First-principles data

formula	system	theory	remark	result
adsorbate-free Pt(111)	one impact of a neutral 14.3 eV Xe atom, incident at 45° from the normal, on a line that passes 1.30 Å from Pt at the top and 0.93 Å from Pt at the top, slab at 0 K, depths below the host's highest atom, negative above it	r2SCAN molecular dynamics	one trajectory, not a mean	kinetic energy (KE) of the bombarding particle after 89.9 fs 7.62 eV; kinetic energy (KE) of the bombarding particle after 131.4 fs 6.74 eV; kinetic energy (KE) of the bombarding particle after 171.6 fs 7.54 eV; kinetic energy (KE) of the bombarding particle after 229.9 fs 7.60 eV; kinetic energy (KE) of the bombarding particle after 268.9 fs 7.54 eV
bare W(100)	one impact of a neutral 15 eV He atom, incident along the normal, on a line that passes 1.19 Å from W at the top and 1.11 Å from W 1.5 Å below the top, slab at 0 K, depths below the host's highest atom, negative above it	r2SCAN molecular dynamics	one trajectory, not a mean	kinetic energy (KE) of the bombarding particle after 0.5 fs 14.96 eV; kinetic energy (KE) of the bombarding particle after 2.9 fs 14.86 eV; kinetic energy (KE) of the bombarding particle after 5.3 fs 14.62 eV; kinetic energy (KE) of the bombarding particle after 7.8 fs 13.89 eV; kinetic energy (KE) of the bombarding particle after 10.4 fs 10.46 eV; kinetic energy (KE) of the bombarding particle after 13.5 fs 9.64 eV